Computed values

WMo2Te6 (P3m1) was studied in r2SCAN+rVV10 and r2SCAN, where its position of the strongest infrared absorption band equals 238 cm^-1, its highest infrared intensity among the vibrational modes equals 299 km/mol, its sum of IR intensities equals 700 km/mol and its highest infrared-active longitudinal optical mode frequency equals 293 cm^-1. In experiments on Hg6Si2O7 (C2/m), the refractive index is 2.58 (at 589 nm, greatest principal value). Within hybrid DFT (HSE06), edgarbaileyite (Hg6Si2O7) is found to have an electronic part of the relative permittivity (ε_el) of 4.92, a refraction index of 2.22, an optical anisotropy Δn of 0.427, a below-gap reflectance of 0.143 and an electronic polarisability of 34.6 Å³ per formula unit. Within DFT (r2SCAN), Bi2Mg4O9 (P-3c1) is found to have a one-dimensional rms displacement of Bi atoms at 298 K of 0.058 Å, a one-dimensional rms displacement of Mg atoms at 298 K of 0.072 Å and a one-dimensional rms displacement of O atoms at 298 K of 0.074 Å. Within DFT (r2SCAN), PdInF6 (P-1) (at 300 K) is found to have an intragranular κ_lat along the a axis (grain size 100 nm) of 3.5 W/m-K, a b-axis κ_ph within one 100 nm crystallite of 4.4 W/m-K and a c-axis κ_ph within one 100 nm crystallite of 5.2 W/m-K. 2H-AgGaO2 was studied in r2SCAN + spin-orbit coupling (remark: The undoped crystal's own electrons and holes change the coefficient by 10 μV/K or more up to 10¹⁸ per cm³ at 900 K, and the second set's often at heavier doping and lower temperature too. Those values hang on the gap, and on giving electrons and holes the same relaxation time. r2SCAN usually makes a gap too narrow. HSE06 gives these bands a gap of 2.05 eV), where its intrinsic carrier concentration at 900 K equals 1.9e+17 cm⁻³. SrGa2S4 (Cccm) (at 300 K) was studied in DFT (r2SCAN), where its median mean free path Λ of thermal energy carriers equals 27 nm, its median group speed of heat-conducting phonon modes equals 2.5 km s⁻¹ and its median τ_ph (heat carriers) equals 11 ps. Within DFT (r2SCAN), Zn3MnSe4 (I-42m) is found to have a total magnetic moment per atom of 0.00 μB per atom. MgIn2Te2Se2 (C2) was studied in r2SCAN+rVV10 and r2SCAN (remark: signs depend on the cell's orientation), where its piezoelectric stress coefficient e34 equals 0.12 C/m2 and its piezoelectric stress coefficient e36 equals 0.05 C/m2. Sr6Bi2O11 (P1) was studied in DFT (r2SCAN) (remark: signs depend on the cell's orientation), where its d31 equals 0.2 pC/N, its d32 equals 0.0 pC/N, its d33 equals -0.2 pC/N, its d34 equals -0.3 pC/N, its d35 equals 1.1 pC/N and its d36 equals -0.3 pC/N. Valence-band holes in Ca3InP3 (Pnma) was studied in r2SCAN + spin-orbit coupling, where its (PF/τ)_max (300 K) equals 5.6 ×10¹⁰ W/(m K² s), its (PF/τ)_max (600 K) equals 13 ×10¹⁰ W/(m K² s) and its (PF/τ)_max (900 K) equals 20 ×10¹⁰ W/(m K² s). chalcopyrite MgSnAs2 (I-42d) was studied in DFT (r2SCAN), where its temperature coefficient of the valence band edge at 300 K (fixed lattice) equals 0.20 meV/K, its ZPR_v at fixed lattice constants equals 24 meV and its VBM renormalization at 300 K without thermal expansion equals 70 meV. Bi3Mn4O12(NO3) (P312) was studied in r2SCAN+U+rVV10, where its spontaneous polarization equals 0.0 μC/cm2. cubic Laves phase LaRh2 was studied in DFT (r2SCAN), where its Drude plasma energy equals 3.7 eV, its root mean square electron velocity on the Fermi surface equals 0.48 ×10⁶ m/s, its total DOS at the Fermi level (both spins) equals 0.42 per eV per atom, its λ_e-ph equals 0.31, its λ_tr equals 0.32 and its phonon energy ħω where cumulative λ_tr(ω) reaches λ_tr/2 equals 13 meV. Se 3d5/2 in orthorhombic Sb2Se3 was studied in hybrid DFT (HSE06), where its VBM-referenced binding energy (BE) equals 52.54 eV. Within DFT (r2SCAN), Sn2Se3 (P-3m1) is found to have a λ_e-ph of 0.74, a relative contribution of the three lowest phonon branches to λ of 43 %, a SC transition temperature (Tc) of 2.7 K, an anisotropic superconducting transition temperature of 2.9 K, a superconducting transition temperature from the McMillan formula of 3.0 K and a superconducting transition temperature from the Allen–Dynes formula of 3.1 K. langasite-type Sr3Fe3TaSi2O14 was studied in r2SCAN+U and HSE06 (remark: signs depend on the cell's orientation), where its piezoelectric stress coefficient e11 equals -0.43 C/m2 and its piezoelectric stress coefficient e14 equals 0.04 C/m2.